GGA-PBEsol gives a Ti-on-Ta substitution (Ti_Ta) (next to 8 Ta) in orthorhombic Ta₈Pt (Fmmm) (1 of 32 replaced) a substitution energy of 0.13 eV. rVV10 predicts that a Pb-on-Bi substitution (Pb_Bi) (5-fold site) in monoclinic BiAt (C2/m) (1 of 12 replaced) has a substitution energy of -0.10 eV. PET-OMat-S (machine-learned potential) gives Cd substituting for Zn in LaHg2Zn (Fm-3m) (1 in 8) a substitution energy of -0.35 eV. r2SCAN+rVV10 predicts that a Pt-on-Pd substitution (Pt_Pd) (next to 4 Pd and 8 V) in tetragonal V₂Pd₃ (I4/mmm) (1 of 15 replaced) (remark: doubtful: it includes the strain energy of another functional's geometry) has a substitution energy of -0.91 eV. PBEsol+D3(BJ) gives Pb substituting for In (site 3 of 5) in In5Ga2P7 (P1) (1 in 10) (remark: doubtful: it includes the strain energy of another functional's geometry) a substitution energy of 1.59 eV. GGA-PBEsol predicts that an In-on-Au substitution (In_Au) (site 1 of 2) in rhombohedral Ba₈RhAu₄ (R3̄m) (1 of 8 replaced) has a substitution energy of 0.95 eV. SCAN+rVV10 predicts that a Pb-on-In substitution (Pb_In) (site 2 of 2) in monoclinic In₂Ga₄BP₇ (Cm) (1 of 4 replaced) (remark: doubtful: it includes the strain energy of another functional's geometry) has a substitution energy of 1.98 eV. HSE predicts that Fe substituting for Ti in CaTi2O4 (Cmcm) (1 in 12) (remark: doubtful: the cell isn't fully relaxed) has a substitution energy of -0.38 eV. SG4 gives Pb substituting for Si (next to 4 Ge) in Sn3Ge8Si3 (P1) (1 in 6) (remark: doubtful: it includes the strain energy of another functional's geometry) a substitution energy of 0.67 eV. DFT-LDA predicts that an Ag-on-Ge substitution (Ag_Ge) in BGO (BGO) (1 of 6 replaced) (remark: doubtful: it includes the strain energy of another functional's geometry) has a substitution energy of 7.23 eV. PET-OMat-S (machine-learned potential) gives a Hg-on-Tl substitution (Hg_Tl) in rhombohedral TlGaF₆ (R3̄) (1 of 4 replaced) a substitution energy of 3.13 eV. GGA-PBEsol gives a Re-on-Hg substitution (Re_Hg) in stannite-type Cu₂HgSnTe₄ (1 of 4 replaced) (remark: doubtful: it includes the strain energy of another functional's geometry) a substitution energy of 3.14 eV. N12 gives a Cl-on-O substitution (Cl_O) in ilmenite nickel titanium oxide (R3̄) (1 of 24 replaced) (remark: not the ground state; doubtful: it includes the strain energy of another functional's geometry) a substitution energy of 2.88 eV. PET-OMat-S (machine-learned potential) predicts that a Cd-on-Ca substitution (Cd_Ca) in tetragonal Ca₂MgPd₃Sb₄ (P4̄m2) (1 of 8 replaced) has a substitution energy of 2.64 eV. HSE gives Pb substituting for Bi in Cs2InBiI6 (R-3) (1 in 4) (remark: doubtful: it includes the strain energy of another functional's geometry) a substitution energy of -0.22 eV. GGA-PBEsol predicts that an As-on-S substitution (As_S) in tetragonal AgCu₂GaS₄ (I4̄2m) (1 of 16 replaced) has a substitution energy of 1.14 eV. HSE gives a Pb-on-Sc substitution (Pb_Sc) (site 2 of 2) in rhombohedral yttrium scandate (YScO₃) (R3) (1 of 8 replaced) a substitution energy of 7.84 eV. r2SCAN+D3(BJ) gives Zn substituting for N in AgBC4N4 (P-43m) (1 in 16) (remark: doubtful: it includes the strain energy of another functional's geometry) a substitution energy of 4.95 eV. r2SCAN+rVV10 predicts that a Li-on-Mg substitution (Li_Mg) in monoclinic Mg₂MnO₃ (C2/m) (1 of 8 replaced) (remark: doubtful: it includes the strain energy of another functional's geometry) has a substitution energy of 1.33 eV. r²SCAN predicts that Se substituting for O (site 3 of 3) in La2ZnTiO6 (P21/c) (1 in 24) has a substitution energy of 5.13 eV. MACE-MPA-0 (machine-learned potential) gives a Sn-on-Sb substitution (Sn_Sb) in orthorhombic chromium antimony triselenide (CrSbSe₃) (Pnma) (1 of 8 replaced) a substitution energy of -0.47 eV. r2SCAN+D3(BJ) gives a Ti-on-Bi substitution (Ti_Bi) (site 2 of 2) in trigonal CuBi₄Te₇ (P3̄m1) (1 of 12 replaced) a substitution energy of -1.14 eV. GGA-PBEsol predicts that a Nb-on-La substitution (Nb_La) in delafossite LaCuO₂ (R3̄m) (1 of 8 replaced) (remark: doubtful) has a substitution energy of 4.58 eV. SevenNet-l3i5 (machine-learned potential) gives Se substituting for Pb in pyrite-type PbO2 (Pa-3) (1 in 8) a substitution energy of 1.05 eV.